Calculated properties

Q: What does r2SCAN+rVV10 give for HgCd3Ga4As4S4 (Pm)?
A: The shear modulus G is 30 GPa and the modulus of elasticity is 78 GPa.

Q: What does r2SCAN give for InAlO2 (R-3m)?
A: The shear modulus G is 101 GPa and the modulus of elasticity is 253 GPa.

Q: What does r2SCAN give for ZrNbSe2 (P-6m2)?
A: The shear modulus G is 80 GPa and the modulus of elasticity is 202 GPa.

Task: estimate the r2SCAN+rVV10 result for RbTiO(NO3)3 (P21).
Answer: shear modulus G 9 GPa and modulus of elasticity 23 GPa

Q: What does r2SCAN give for KPt2Be2 (I4/mmm)?
A: The shear modulus G is 31 GPa and the modulus of elasticity is 76 GPa.

Task: estimate the r2SCAN+rVV10 result for LiMoOsIr (F-43m).
Answer: shear modulus G 120 GPa and modulus of elasticity 313 GPa

Task: estimate the r2SCAN result for Sm3O3(AsO4) (P21/c).
Answer: shear modulus G 56 GPa and modulus of elasticity 145 GPa

Task: estimate the r2SCAN result for Zr2Co6B (Fm-3m).
Answer: shear modulus G 90 GPa and modulus of elasticity 236 GPa

Q: What does r2SCAN give for IrPtP4 (Pbca)?
A: The shear modulus G is 139 GPa and the modulus of elasticity is 338 GPa.

Q: What does PBEsol give for CaPo (Fm-3m)?
A: The shear modulus G is 22 GPa and the modulus of elasticity is 54 GPa.

Q: What does r2SCAN give for BeAu2SiS4 (I222)?
A: The shear modulus G is 17 GPa and the modulus of elasticity is 42 GPa.

Q: What does PBEsol give for Co3RuGa4 (Im-3m)?
A: The shear modulus G is 102 GPa and the modulus of elasticity is 264 GPa.